First-principles data

one Ag atom on free-standing monolayer 1H-MoSe2 with one Se vacancy in the upper face
functional: HSE06+rVV10 on r2SCAN+rVV10 geometries
remark: the same calculation in r2SCAN+rVV10 missed its lab check
maximum binding energy over all sites, relative to the free atom (positive = bound): 2.82 eV
transition-state energy for penetration relative to the free atom: 1.87 eV
energy at the most stable site relative to an adatom on the pristine sheet: -2.08 eV
ΔETS for passing through the sheet (ref. adatom on pristine sheet): 2.61 eV

lone Co atom on a substrate-free pristine 1T-PtS2 single layer
functional: RPBE on r2SCAN+rVV10 geometries
remark: the same calculation in r2SCAN+rVV10 missed its lab check
maximum binding energy over all sites, relative to the free atom (positive = bound): 2.55 eV
transition-state energy for penetration relative to the free atom: -0.04 eV

single Al atom on free-standing graphene with a six-atom vacancy (one ring removed) whose 6 edge atoms are substituted by N
functional: rev-vdW-DF2 on r2SCAN+rVV10 geometries
remark: the same calculation in r2SCAN+rVV10 missed its lab check
maximum binding energy over all sites, relative to the free atom (positive = bound): 4.22 eV
energy at the most stable site relative to an adatom on the pristine sheet: -3.07 eV

one K atom on free-standing pristine monolayer 1T-HfS2
functional: HSE06+rVV10 on r2SCAN+rVV10 geometries
remark: the same calculation in r2SCAN+rVV10 missed its lab check
maximum binding energy over all sites, relative to the free atom (positive = bound): 2.66 eV

one Na atom on free-standing graphene with a trivacancy
functional: rev-vdW-DF2 on r2SCAN+rVV10 geometries
remark: the same calculation in r2SCAN+rVV10 missed its lab check
maximum binding energy over all sites, relative to the free atom (positive = bound): 2.39 eV
transition-state energy for penetration relative to the free atom: -0.26 eV
energy at the most stable site relative to an adatom on the pristine sheet: -1.68 eV
ΔETS for passing through the sheet (ref. adatom on pristine sheet): 0.45 eV

copper (Cu) [Fm-3m, no. 225], Al-O pair (Al on Cu's site and interstitial O), 108-site supercell, 1.73 Å apart, sharing no host neighbours, O beside 3 Cu
functional: RPBE on rescaled r2SCAN geometries
remark: not checked against measurements
Eb (positive if bound): 0.580 eV

elemental ruthenium (Ru) [P63/mmc, no. 194], Ti-Ti pair (Ti on Ru's site), 96-site supercell, 2.83 Å apart, on lattice sites 2.71 Å apart, sharing 4 host neighbours
functional: PBEsol on rescaled r2SCAN geometries
remark: the same calculation in r2SCAN missed its lab check on indium's pairs in Cu and Ag
Eb (positive if bound): -0.305 eV

one Co atom on free-standing pristine monolayer h-BN
functional: r2SCAN+rVV10
remark: this method missed its lab check
maximum binding energy over all sites, relative to the free atom (positive = bound): 0.76 eV
transition-state energy for penetration relative to the free atom: 4.73 eV
energy at the most stable site relative to bulk Co: 4.14 eV
energy relative to bulk Co at the transition state for passing through: 9.63 eV

V adatom on free-standing graphene with a 21.8° tilt grain boundary of pentagon-heptagon pairs
functional: RPBE on r2SCAN+rVV10 geometries
remark: the same calculation in r2SCAN+rVV10 missed its lab check
maximum binding energy over all sites, relative to the free atom (positive = bound): 1.33 eV
transition-state energy for penetration relative to the free atom: 2.54 eV
energy at the most stable site relative to an adatom on the pristine sheet: -0.67 eV
ΔETS for passing through the sheet (ref. adatom on pristine sheet): 3.20 eV

one Ru atom on free-standing monolayer 1H-MoS2 with two neighbouring empty S columns
functional: r2SCAN+rVV10
remark: this method missed its lab check
maximum binding energy over all sites, relative to the free atom (positive = bound): 5.06 eV
transition-state energy for penetration relative to the free atom: -3.67 eV
energy at the most stable site relative to bulk Ru: 1.61 eV
energy relative to bulk Ru at the transition state for passing through: 3.01 eV
energy at the most stable site relative to an adatom on the pristine sheet: -2.21 eV
ΔETS for passing through the sheet (ref. adatom on pristine sheet): -0.81 eV

one Al atom on free-standing single-layer h-BN with one missing B atom, under 2% biaxial tensile strain
functional: r2SCAN+rVV10
remark: this method missed its lab check
maximum binding energy over all sites, relative to the free atom (positive = bound): 11.44 eV
energy at the most stable site relative to bulk Al: -7.71 eV
energy at the most stable site relative to an adatom on the pristine sheet: -11.11 eV

Mo [Im-3m], Ti-C pair (Ti on Mo's site and interstitial C), 108-site supercell, 2.19 Å apart, sharing 4 host neighbours, C beside 5 Mo
functional: RPBE on rescaled r2SCAN geometries
remark: not checked against measurements; the interaction reaches far, so further shells and periodic images may matter
Eb (positive if bound): 0.197 eV

one Mo atom on free-standing pristine monolayer 1H-MoS2, at 6% biaxial tension
functional: r2SCAN+rVV10
remark: this method missed its lab check
maximum binding energy over all sites, relative to the free atom (positive = bound): 3.99 eV
energy at the most stable site relative to bulk Mo: 2.00 eV

single Cr adatom on a free-standing pristine InSe monolayer
functional: r2SCAN+rVV10
remark: this method missed its lab check
maximum binding energy over all sites, relative to the free atom (positive = bound): 1.57 eV
energy at the most stable site relative to bulk Cr: 2.18 eV

one Ir atom on free-standing graphene with a trivacancy
functional: HSE06+rVV10 on r2SCAN+rVV10 geometries
remark: the same calculation in r2SCAN+rVV10 missed its lab check
maximum binding energy over all sites, relative to the free atom (positive = bound): 9.67 eV
energy at the most stable site relative to an adatom on the pristine sheet: -8.50 eV

single Hf adatom on a free-standing pristine 1H-WS2 monolayer
functional: RPBE on r2SCAN+rVV10 geometries
remark: the same calculation in r2SCAN+rVV10 missed its lab check; a lower state that displaces an atom of the sheet isn't counted
maximum binding energy over all sites, relative to the free atom (positive = bound): 1.33 eV